Within LAK + Boltzmann transport with a constant mean free path, orthorhombic NiLaSi₂ (Cmcm) (r²SCAN geometry, c < a < b setting) (remark: the same calculation in r2SCAN missed its lab check; so anisotropic that a polycrystal's value can lie far from the mean) is found to have a 295 K ordinary Hall coeff. (low field, B along a, − for electrons, + for holes) of 3.44 ×10⁻¹⁰ m³/C, an ordinary R_H (B ∥ b, B → 0, 295 K) of 0.482 ×10⁻¹⁰ m³/C, a low-field ordinary Hall coefficient R_H at 295 K for B ∥ c of 1.77 ×10⁻¹⁰ m³/C and a 295 K ordinary Hall coeff. (low field, avg. over directions, − for electrons, + for holes) of 1.90 ×10⁻¹⁰ m³/C.
Mo on the Al site (MoAl) in alpha-aluminum(III) oxide (R3̄c) (uncharged, 3 unpaired e⁻) was studied in HSE06, where its Mo–O distance to the 3 nearest O neighbors equals 2.02 Å, its Mo–O bond-stretching force constant (3 nearest O neighbours) equals 12.8 eV/Å², its molybdenum–oxygen separation for the 4th to 6th closest neighbouring oxygen atoms equals 2.07 Å and its Mo–O stretching force constant for the 4th to 6th nearest O atoms equals 9.4 eV/Å².
Within r2SCAN+rVV10//rev-vdW-DF2, dissociation of adsorbed AlH₂F into AlHF* and H* on Al-terminated RuAl(100) (remark: this method puts whole depositions too far uphill) is found to have a ΔE_rxn (species adsorbed separately) of 0.84 eV.
The reaction Si-C + NH3 → Si-NH2 + H-C of one molecule with one Si-C bond in hydrogenated amorphous SiC with 42 atomic percent hydrogen (simulated as Si₄₀C₄₄H₆₀) (attack at Si in 4-fold C coordination, breaking a typical 1.91 Å bond to C, which has 1 H and 3 Si nearest neighbors and bond angles of 107°, 111° and 115° with that bond) was studied in r2SCAN+rVV10 (remark: this method missed its lab check on reaction energies; the glass is a bond-switching model; other bonds change too), where its energy of the product minus that of the free molecule plus the empty glass equals 2.45 eV.
an α-In₂Se₃-like Ga₂S₃ homobilayer in AcBbA BcCaB registry (bottom layer tetrahedral side up, top layer tetrahedral side down) (site letters run upward through the stack, cations lowercase and anions uppercase) was studied in HSE06 on r2SCAN+rVV10 geometries (remark: not checked against measurements), where its valence band maximum at 0.31 of the way from Γ to M relative to the upper vacuum level equals -7.507 eV, its fraction of the VBM probability density in layer 1 from the bottom equals 19 %, its fraction of the VBM probability density in layer 2 from the bottom equals 81 %, its conduction band minimum at Γ relative to the top vacuum level equals -4.864 eV, its contribution of layer 1 from the bottom to the conduction band minimum equals 50 % and its contribution of layer 2 from the bottom to the conduction band minimum equals 50 %.
Within RPBE, the D513 Ni2Al3(11-20) / 4 atomic planes of hcp Ru(0001) / D513 Ni2Al3(11-20) junction (stack listed bottom to top, 2:11:2 surface unit cells, maximum strain 3%, twist between close-packed rows of successive crystals 2° then 2°) (remark: the same calculation in r2SCAN missed its lab check; an idealized interface) is found to have a work of adhesion W_ad between the Ru layer and the top Ni₂Al₃ layer of 3.34 J/m².
the asymmetric 35.4° grain boundary (1 -4 1)/(-11 -4 5) (Σ27) in bcc W was studied in LAK + Landauer transport (remark: the same calculation in r2SCAN missed its lab check; a form of nearly equal energy has another resistance), where its area-normalized resistance equals 1.66 fΩ m², its mean electron reflection probability for incidence from the (1 4̄ 1) grain equals 56.2 %, its mean electron reflection probability for incidence from the (1̄1 4̄ 5) grain equals 54.5 % and its G/A (Landauer) equals 0.3344 ×10¹⁵ S/m².
Within ωB97M-V/SMD//B3LYP-D4 with no outer waters, the substitution step from [SiO(OH)₃]⁻ to [Si(C₂H₃NO₂)(OH)₃]⁻ in water (C₂H₅NO₂ consumed, H₂O released) (ligand, in any protonation state: acetohydroxamate) (remark: not checked against measurements, and ωB97M-V/SMD's mean absolute error on binding constants is 8.1 log units) is found to have a logarithm of the equilibrium constant (log_10 K) at 25 °C of 4.5 and a standard-state reaction Gibbs free energy (25 °C) of -26.0 kJ mol⁻¹.
Within HSE06 ΔSCF, an O atom (bonded to 2 Si at 1.59 to 1.64 Å with an angle of 155°; 2.7 Å from the defect's centre; 0.3 Å into the amorphous SiO2 from the interface) at an O vacancy with added N (charge -1; 0.1 Å into the Si0.5Ge0.5 from the interface) in a stack of SiO₂ on strained Si₀.₅Ge₀.₅(001) lattice-matched in plane to Si (remark: atoms' shifts narrowly missed their lab check; one small model of the interface; the alloy is an ordered stand-in; includes a wider rearrangement of the stack; atoms move off their sites) is found to have a ΔE_B(O 1s) referenced to the average line position inside the a-SiO₂ layer without the defect of -1.65 eV.
Within r2SCAN + T-matrix and Boltzmann transport, Li on Ga's site in β-Ga2O3 (C2/m) (tetrahedral Ga site, charge -2, no free-carrier scattering, averaged over directions) (remark: this method missed its lab check on dopants that give free carriers; the defect's scattering is probably a little low; the change in the bonds probably reaches beyond the atoms calculated) is found to have a κ_ph (T = 300 K, n_def = 1 × 10¹⁷ cm⁻³) of 18.7 W/m·K, a lattice thermal conductivity κ_L (300 K, 1e18 defects/cm³) of 18.7 W/m·K, a lattice thermal conductivity at 300 K for a defect concentration of 1 × 10¹⁹ cm⁻³ of 18.4 W/m·K, a κ_ph (T = 300 K, N_def = 1 × 10²⁰ cm⁻³) of 16.5 W/m·K and a lattice thermal conductivity (LTC) with 1 × 10^21 defects/cm^3 at T = 300 K of 10.2 W/m·K.
the gas-phase dissociative electron attachment e⁻ + SiCl2(SH) → SiCl2⁻ + SH was studied in CCSD(T)//ωB97X-D3(BJ) (remark: not checked against measurements), where its 0 K thermochemical limit for the reaction equals 0.80 eV.
yttrium-doped Hf₀.₅Zr₀.₅O₂ in the polar Pca2_1 phase, Y on 6.25% of cation sites with compensating V_O on 1.56% of O sites (lattice-matched to the polar phase's (001) plane under -2% biaxial strain, own minimum-energy orientation, cation disorder from a single Hf₁₅Zr₁₅Y₂O₆₃ SQS) was studied in r2SCAN+rVV10, where its effective coordination number of yttrium equals 6.3, its mean bond length of yttrium atoms equals 2.255 Å, its effective coordination number of hafnium equals 6.7, its mean bond length of hafnium atoms equals 2.129 Å, its effective coordination number of zirconium equals 6.6 and its mean bond length of zirconium atoms equals 2.139 Å.
a pseudomorphic Fe film on Ag(110) was studied in PBEsol (remark: the same calculation in r2SCAN+rVV10 missed its lab check on wetting; two layers have merged into one denser, buckled layer), where its ΔE_f (ML 2) per atom vs. unstrained bulk metal equals 0.56 eV and its ΔE_f (ML 3) per atom vs. unstrained bulk metal equals -0.14 eV.
the reaction Pt(MeCp)(CH3)3* + H* → Pt(CH3)3* + MeCpH* on Si-terminated PtSi(011) (axes b < a < c) (MeCpH: 1-methylcyclopentadiene) was studied in RPBE//rev-vdW-DF2 (remark: this method puts whole depositions too far uphill), where its ΔE_rxn (species adsorbed separately) equals -1.63 eV.
A Ta substitutional (TaAg) in fcc metallic silver was studied in r2SCAN, where its solute local moment equals 0.8 Bohr magnetons and its change in total magnetic moment due to the defect equals 1.3 Bohr magnetons.
Within ωB97M-V/C-PCM//B3LYP-D4, the conversion of CH₃C(O)OOH and SiF₃(SnH₃) to CH₃COOH and SiF₃(OSnH₃) in an aqueous medium (1 molar in pure water, molecules treated as undissociated, explicit solvent omitted) (remark: checked against only a few measurements) is found to have a ΔG at 25 °C of -470.3 kJ mol⁻¹.
Within transition-state theory on optB88-vdW//r2SCAN+rVV10, the reaction HfI4 → HfI3* + I* at a full inhibitor layer of butylphosphonic acid (bound by BuPO3H2 → PC4H10O3* + ½ H2; 5.7 per nm²) on Ru(0001) (clean surface) (1.57 nm² supercell, gas pressure 10 Pa) (remark: not checked against measurements; from a constrained structure, not a true saddle; the inhibitors move aside, over an unknown barrier; the reference layer relaxed to a lower form; with estimated vibrations) is found to have a base-10 logarithm of the unimolecular rate constant from the adsorbed state in s⁻¹ at 250 °C of -54.7.
MeSH adsorbed on Si0.5Ge0.5(100)-(2×1), with one H on each dimer atom (undissociated, 0.82 molecules/nm²) was studied in r2SCAN+rVV10 (remark: one random arrangement of the alloy), where its substrate deformation energy E_def,sub equals 0.00 eV, its adsorbate deformation energy equals 0.00 eV, its adsorbate-surface interaction energy E_int at the adsorbed geometry equals -0.23 eV, its ΔE_c,nl on adsorption (nonlocal dispersion term) equals -0.17 eV, its zero-point energy change upon adsorption (ΔZPE) equals 0.02 eV and its highest harmonic wavenumber of the adsorbate equals 3130 1/cm.
a shorted capacitor of polar (Pca21) ZrO2 (111) between Ru(0001) electrodes (6 cation planes thick, hcp Ru strained to fit the film, abrupt single-domain model, polarization counted from cubic fluorite) was studied in PBEsol on r2SCAN+rVV10 geometries (remark: the same calculation in r2SCAN+rVV10 missed its lab check; includes any change in the interface's bonding), where its ΔΦ_B for electrons (P away from electrode − P toward electrode) equals -0.19 eV.
the NiPr₂⁻ + GeH₃ fragmentation channel in DEA to gaseous GeH₃(NiPr₂) was studied in PBE0-D3(BJ)//ωB97X-D3(BJ) (remark: not checked against measurements), where its 0 K thermochemical limit for the reaction equals 2.16 eV.
A Zn atom (bonded to 4 O at 1.86 to 2.09 Å) in amorphous InGaZnO₄ generated with a cooling rate of 3 K/ps (undefected host, quenched structure no. 2) was studied in LAK on r2SCAN geometries (remark: such values missed their lab check; a learned potential made the glass), where its ⁶⁷Zn NQCC (C_Q) equals -26.8 MHz.
Sn on Si's site in β-Si3N4 (P63/m) (charge -1, spin 1/2, about Cs symmetry, nucleus: Si with 4 N at 1.68 to 1.76 Å, 3.07 Å from the atom with the most spin, mean of 2 alike) was studied in r2SCAN on HSE06 geometries (remark: this charge is never the stable one; the isotropic part lacks core polarization), where its isotropic part of the ²⁹Si hyperfine tensor equals 7.09 MHz and its anisotropic ²⁹Si hyperfine constant b (A∥ = a + 2b) equals -0.48 MHz.
Within RPBE on rescaled r2SCAN geometries, a freestanding [110]-oriented nanowire, 0.75 nm in diameter, of cubic TiN (titanium(III) nitride) (Fm3̄m) (wire stoichiometry Ti₇N₇, 14 atoms in the 1D unit cell, temperature 300 K, axial current flow) (remark: not checked against measurements) is found to have a ballistic conductance of 2.42 G₀, a conductance per unit cross-section in the ballistic limit of 0.415 ×10¹⁵ S/m², an area-normalized ballistic conductance relative to bulk of 0.337, a conductivity ratio σ/σ_bulk assuming equal, constant relaxation times of 0.180 and a relative contribution of the majority spin channel to the total ballistic conductance of 59 %.
Within HSE06, an oxygen divacancy (VO–VO) in α-quartz silicon(IV) oxide (P3₂21) (minimum-energy configuration at every charge state) (remark: not checked against measurements) is found to have a P_min (q = 0), lowest principal value of the elastic dipole tensor P_ij (P > 0 for expansion) of -12.4 eV, a P_2 (q = 0), elastic dipole tensor eigenvalue with P_1 ≤ P_2 ≤ P_3 (positive for expansion) of -3.7 eV and a maximum eigenvalue of the elastic dipole tensor P_ij for q = 0 (positive = expansive) of -0.6 eV.
the gas-phase dissociative ionization e⁻ + Sc(SiH3)Cl2 → Sc(SiH3)Cl + Cl⁺ + 2 e⁻ was studied in B2GP-PLYP-D3(BJ)//ωB97X-D3(BJ) (remark: not checked against measurements), where its 0 K thermochemical limit for the reaction equals 18.20 eV.
Ni(dmap) adsorbed on Ni(111) (dmap: 1-dimethylamino-2-propoxide) was studied in r2SCAN+rVV10//rev-vdW-DF2 (remark: the same calculation in rev-vdW-DF2 missed its lab check), where its formation energy referenced to solid Ni and gas-phase CH₄, H₂O, NH₃ and H₂ equals 4.16 eV.
Within ωB97M-V//ωB97X-D3(BJ), gaseous N2F2 (name: difluorodiazene) is found to have a VIE of 13.85 eV and an IE_ad of 12.62 eV.
Si-site Ga impurity at the Frank partial bounding an extrinsic stacking fault in cubic Si (elemental silicon) (Fd3̄m) (Burgers vector 1/3⟨111⟩, line along ⟨110⟩, fault plane (111), core structure: 5/7 ring, with every atom fourfold, one defect per 15.4 Å of line) was studied in HSE06 on r2SCAN geometries (remark: the same calculation in r2SCAN missed its lab check), where its binding energy to the dislocation in charge state -1 (positive = attractive) equals 0.53 eV.
The initial uptake of SiCl4 with no inhibitor on Si(100)-(2×1) with H-Si-Si-H dimers versus OH-terminated amorphous SiO₂ (4.1 groups/nm²) (at 10 Pa precursor) was studied in transition-state theory on HSE06-D3(BJ)//r2SCAN+rVV10 (no better than guessing on published processes) (remark: r2SCAN+rVV10 missed its lab check on sticking probabilities; first steps on ideal surfaces, not a film's selectivity; one patch of a glass that a learned potential made; the limits are for a further step that takes 1 s or no time; the reference surface relaxed to a lower form; the slab has a lower form; this approach missed its lab check on selectivity; uptake on H-terminated Si may be too high), where its lower bound for the base-10 logarithm of the ratio of uptake rates on H-passivated Si versus SiO₂ at 400 °C equals -6.7, its lower bound for the base-10 logarithm of the ratio of uptake rates on H-passivated Si versus SiO₂ at 500 °C equals -5.7, its lower bound for the base-10 logarithm of the ratio of uptake rates on H-passivated Si versus SiO₂ at 600 °C equals -4.9, its upper limit of the log10 uptake rate ratio, H-terminated Si vs. SiO₂, at 400 °C equals -3.9, its upper limit of the log10 uptake rate ratio, H-terminated Si vs. SiO₂, at 500 °C equals -3.3 and its upper limit of the log10 uptake rate ratio, H-terminated Si vs. SiO₂, at 600 °C equals -2.8.
Within scalar-relativistic r2SCAN, a single gas-phase pair of neutral Ni and Mo atoms (lowest unrestricted SCF solution located) is found to have a number of unpaired electrons (n_α − n_β) at r = 0.6 Å of 4, a number of unpaired electrons (n_α − n_β) at r = 0.7 Å of 4, a number of unpaired electrons (n_α − n_β) at r = 0.8 Å of 4, a number of unpaired electrons (n_α − n_β) at r = 0.9 Å of 4, a number of unpaired electrons (n_α − n_β) at r = 1 Å of 4 and a number of unpaired electrons (n_α − n_β) at r = 1.1 Å of 4.
Within PBE0-D3(BJ), the gas-phase reaction GeH → Ge + H is found to have a bond dissociation energy at 298 K (as an enthalpy) of 263.4 kJ mol⁻¹ and a reaction entropy at 298 K and 1 bar of 77 J/(mol K).
Rh on the Ga site (RhGa) in hexagonal gallium mononitride (minimum-energy configuration at every charge state) was studied in DD-r2SCAN (remark: not checked against measurements), where its relaxation volume (charge state -1, electron reservoir at the VBM) equals 6.5 Å3, its trace of the relaxation volume tensor for q = -1, E_F at the CBM equals 0.5 Å3, its change in formation energy per unit tensile biaxial strain in the (001) plane for charge state -1 with the Fermi level at the valence band maximum equals -98 meV/% and its strain coefficient of the formation energy for uniaxial stress along [100], tension positive, charge state q = -1, E_F = VBM equals -33 meV/%.